First-principles data

Calculations on SiGe5N8 (space group Pm) with GGA-PBEsol yield a shortest Si–neighbor distance in the first coordination shell of 1.742 Å and a longest Si–X distance (X = first-shell neighbor) of 1.788 Å. With r2SCAN meta-GGA, we obtain for KLaSiS<sub>4</sub> (space group P2<sub>1</sub>/m, No. 11) a shortest Si–neighbor distance in the first coordination shell of 2.098 Å and a longest Si–X distance (X = first-shell neighbor) of 2.134 Å. With GGA-PBE, we obtain for GeSi<sub>2</sub>N<sub>4</sub> (space group Cc, No. 9) a shortest Si–neighbor distance in the first coordination shell of 1.728 Å and a longest Si–X distance (X = first-shell neighbor) of 1.786 Å. Calculations on ordered Ge<sub>1.5</sub>Si<sub>1.5</sub>N<sub>4</sub> (space group C2, No. 5) with DFT-LDA yield a shortest Si–neighbor distance in the first coordination shell of 1.724 Å and a longest Si–X distance (X = first-shell neighbor) of 1.752 Å. Calculations on TaNbMoSi6 (space group P2) with GGA-PBEsol yield a shortest Si–neighbor distance in the first coordination shell of 2.535 Å and a longest Si–X distance (X = first-shell neighbor) of 3.281 Å. Calculations on CoNi<sub>3</sub>Si<sub>8</sub> (space group C2/m, No. 12) with GGA-PBEsol yield a shortest Si–neighbor distance in the first coordination shell of 2.288 Å and a longest Si–X distance (X = first-shell neighbor) of 2.691 Å. Calculations on CoPdNi<sub>2</sub>Si<sub>8</sub> (space group Cm, No. 8) with r2SCAN meta-GGA yield a shortest Si–neighbor distance in the first coordination shell of 2.291 Å and a longest Si–X distance (X = first-shell neighbor) of 2.941 Å. With r2SCAN meta-GGA, we obtain for ordered Hf<sub>0.125</sub>Ti<sub>0.875</sub>Si (space group Pm, No. 6) a shortest Si–neighbor distance in the first coordination shell of 2.388 Å and a longest Si–X distance (X = first-shell neighbor) of 2.839 Å. With GGA-PBE, we obtain for Co6HfZr2Si6 (space group C2/m) a shortest Si–neighbor distance in the first coordination shell of 2.235 Å and a longest Si–X distance (X = first-shell neighbor) of 2.354 Å. With GGA-PBEsol, we obtain for ZrTi3Si3Ge (space group Pm) a shortest Si–neighbor distance in the first coordination shell of 2.404 Å and a longest Si–X distance (X = first-shell neighbor) of 2.847 Å. With GGA-PBE, we obtain for Sn<sub>2</sub>Pb<sub>3</sub>Si<sub>3</sub> (space group Pm, No. 6) a shortest Si–neighbor distance in the first coordination shell of 2.370 Å and a longest Si–X distance (X = first-shell neighbor) of 2.776 Å. With r2SCAN meta-GGA, we obtain for SnGe<sub>2</sub>Si<sub>3</sub>N<sub>8</sub> (space group Pm, No. 6) a shortest Si–neighbor distance in the first coordination shell of 1.724 Å and a longest Si–X distance (X = first-shell neighbor) of 1.806 Å.